First-principles data

Formula  Symmetry  Method  Result
ZnTi6N4  Cmcm  r2SCAN meta-GGA  density 5.49 g/cm³; energy above competing phases 25 meV/atom; cohesive energy 5.96 eV/atom; states at Fermi level 0.46 per eV per atom
Gd2 La6 O11  Pm, No. 6  HSE06 hybrid DFT  calculated least direct gap 1.55 eV